Crystal & Space group & Functional & Remark & Computed band gap [eV] \\
\hline
monoclinic AsISe$_2$Sr$_4$ & No. 10 & DFT-HSE06 & - & 1.22 \\
LaAu4Al & Cmmm & DFT-r2SCAN & - & 0.00 \\
HfPt2Ag & I4/mmm & DFT-r2SCAN & - & 0.00 \\
monoclinic CoPdTa & No. 12 & DFT-r2SCAN & - & 0.00 \\
Cs3RbHg2Sn2 & Pm & DFT-HSE06 & - & 0.71 \\
tetragonal PdPt$_9$Rh$_2$ & No. 123 & DFT-HSE06 & - & 0.00 \\
cubic Mn$_5$PdS$_8$ & No. 216 & DFT-HSE06 & - & 0.00 \\
trigonal O$_6$SbSrV & No. 163 & DFT-r2SCAN & - & 2.11 \\
monoclinic Li$_2$NNbO$_2$ & No. 15 & DFT-HSE06 & - & 2.19 \\
tetragonal NaNdO$_8$Se$_2$ & No. 119 & DFT-HSE06 & 4f levels left out & 5.78 \\
monoclinic NpPuSe$_4$Tl$_2$ & No. 10 & DFT-HSE06 & - & 1.80 \\
tetragonal BaCuLa$_2$S$_5$ & No. 140 & DFT-HSE06 & - & 0.00 \\